Computed values

1. gaseous Ni(allyl)(hfac), name: (allyl)(hexafluoroacetylacetonato)nickel: ωB97M-V//ωB97X-D3(BJ) Ni 3d contribution to the orbital from which the electron is removed in vertical ionisation 90 %, Ni 4s contribution to the orbital from which the electron is removed in vertical ionisation 6 %, rms radius of the hole orbital for vertical ionization 0.9 Å